{"compound": "bare TiN(100) vs. amorphous SiO2 (4.1 OH nm⁻²)", "system": "initial uptake of tricarbonyl(1,3-cyclohexadiene)ruthenium after the inhibitor bis(dimethylamino)dimethylsilane (100 Pa; a full layer wherever it stays), precursor pressure of 10 Pa", "method": "transition-state theory on rev-vdW-DF2//r²SCAN+rVV10 (no better than guessing on published processes)", "remark": "this method missed its lab check on sticking probabilities; first steps on ideal surfaces, not a film's selectivity; one patch of a glass that a learned potential made; the limits are for a further step that takes 1 s or no time; the slab has a lower form; this approach missed its lab check on selectivity; uptake on SiO2 may be too high; uptake on TiN(100) is rough", "lower bound on log10 of the TiN(100):SiO2 uptake-rate ratio at 150 °C": 13.8, "lower bound on log10 of the TiN(100):SiO2 uptake-rate ratio at 250 °C": 10.9, "log10 of the TiN(100)/SiO2 uptake rate ratio, upper limit, at 150 °C": 18.8, "log10 of the TiN(100)/SiO2 uptake rate ratio, upper limit, at 250 °C": 14.7}